{"compound": "β-Si3N4(0001) with respective NH2 and NH surface densities of 6.0 and 6.0 nm⁻²", "system": "reaction N-H* + SiH2Cl2 → N-SiHCl2* + H2 (first ligand exchange), lateral cell size 1.50 nm²", "method": "r²SCAN+rVV10", "remark": "other bonds change too", "post-reaction bond distance R(Si-N) of the newly formed bond [Å]": 1.67, "post-reaction bond distance R(H-N) of the newly formed bond [Å]": 1.03}